* Heusler ScPd2Al (space group Fm-3m), (110) surface, 4.5 Å film: r2SCAN density of states within about 0.2 eV of the Fermi level 0.575 states/eV per atom
* AgAuBaGe2 (space group #119): HSE06 density of states within about 0.4 eV of the Fermi level 0.308 states/eV per atom
* AgAl4Co2 (space group #166): PBEsol net moment 0.2 μB/atom
* ordered Sc0.5In0.25Al0.25N (space group #160): r2SCAN lattice constant a 3.140 Å, lattice constant c 30.69 Å
* CMn2Zn (space group #194), neutral Mn antisite on the Zn site, 32 atoms per supercell: PBEsol (remark: doubtful: the result may have an error that comes from the set-up or the analysis) largest spin moment on one atom 3.342 μB
* MnP-type NiSi (space group Pnma), (001) surface, 8.3 Å film: MACE-MPA-0 (machine-learned potential) surface energy 1.9 J/m2
* lakargiite (CaO3Zr), Gd-for-Ca substitution, 1-in-8 replacement: HSE06 (remark: doubtful) net spin moment of the cell 6.25 μB, largest spin moment on one atom 6.921 μB
* Ca2N2S (space group #15), (010) surface, 3.9 Å thin film: PBEsol surface energy 0.8 J/m2
* ordered Zr2Co2Al0.5Ga0.5 (space group #12): r2SCAN energy of formation -0.4 eV/atom
* InGa3AsSb3 (space group Pmm2): LDA computed gap between filled and empty levels 0.000 eV
* Ni2BrCl3 (space group P1): HSE06 (remark: doubtful: it includes the strain energy of another functional's geometry) energy of mixing from NiCl2 and NiBr2 in the P21/c structure 2.066 meV/atom
* BrCs4F2H (space group #47): r2SCAN volume 34 Å³/atom
* AgCu (space group #129), (100) surface, 5.7 Å thin film: vdW-DF-C09 (remark: doubtful: it includes the strain energy of another functional's geometry) surface energy 1.8 J/m2
* ordered Cd0.6Hg0.4S0.4Te0.6 (space group #8): PET-OMat-S (machine-learned potential) bulk modulus 39 GPa
* MgNi2SbO6 (space group R3), Cu substituting for Ni (site 2 of 2), 1 in 8: HSE06 (remark: doubtful) net spin moment of the cell 9 μB, largest spin moment on one atom 1.608 μB
* Br4Cs5H (space group #139): HSE06 computed smallest direct gap 3.928 eV
* N4Ta3V (space group #187): PBEsol energy of formation -1.3 eV/atom
* ordered ScAs0.375P0.125Sb0.5 (space group #139): r2SCAN+SOC density of states within about 0.4 eV of the Fermi level 0.135 states/eV per atom, energy of mixing from Sc2AsSb and Sc2PSb in the P4/mmm structure -0.395 meV/atom
* ordered In0.5Al0.5P (space group #122), (110) surface, 4.0 Å thin film: N12 electron affinity 3.4 eV
* K2NaZnF6 (space group Fm-3m): PBEsol lowest optical phonon at the zone centre (negative if imaginary) -37.87 cm⁻¹
* D024 ZrPd3 (space group P63/mmc), (10-11) surface, 9.7 Å film: r2SCAN density of states within about 0.2 eV of the Fermi level 0.445 states/eV per atom
* Ni2B (space group Pnma), (001) surface, 6.2 Å film: r2SCAN computed band gap 0.0 eV; vs measured: bulk Ni2B (I4/mcm): band gap 0 eV (metallic, no gap)
* CsF4InK2 (space group #8): PBEsol bulk modulus 19 GPa
* CdO6Zn5 (space group #12), neutral Zn vacancy (site 3 of 3), 24 atoms per supercell: r2SCAN computed widest gap near the Fermi level 1.297 eV, computed gap between filled and empty levels 0.000 eV
* IrRhW (space group #11), (010) surface, 10.8 Å thin film: r2SCAN surface energy 2.7 J/m2
* AlF3 (space group Pm-3m), Ge substituting for Al, 1 in 16: GW (G0W0@r2SCAN) computed widest gap near the Fermi level 5.729 eV, computed gap between filled and empty levels 4.535 eV; vs measured: undoped AlF3 (R-3c): band gap 11.0 eV (approximate value)
* AuCo4Zr (space group #216), neutral Zr vacancy, supercell size: 24 atoms, reference: pure elements: HSE06 (remark: doubtful: it includes the strain energy of another functional's geometry) defect formation energy 2.6 eV
* AlIrRuZr (space group #216): PBEsol lowest optical phonon at the zone centre (negative if imaginary) 189.2 cm⁻¹
* Co4Mo4Rh7Ru (space group #42): PET-OMat-S (machine-learned potential) shear modulus (Hill average) 131.2 GPa, Young's modulus (Hill average) 332.9 GPa, highest zone-centre vibration of the computed cell 245.4 cm⁻¹, energy of mixing from MoRu2Co and MoRh2Co in the Pmm2 structure -1.458 meV/atom, Poisson's ratio (Hill average) 0.269, longitudinal speed of sound in a polycrystal 6.115 km/s
* CCaLa2Sn (space group #10), Si-for-Sn substitution, 1-in-6 replacement: HSE06 (remark: doubtful: it includes the strain energy of another functional's geometry) substitution energy 1.2 eV
* La7Pt2Te2 (space group Imm2), Sr substituting for La (3-fold site), 1 in 21: r2SCAN+SOC (remark: doubtful: it includes the strain energy of another functional's geometry) substitution energy 0.2 eV
* Hf2S8TaZr (space group #12): HSE06+D3(BJ) density of states within about 0.4 eV of the Fermi level 0.276 states/eV per atom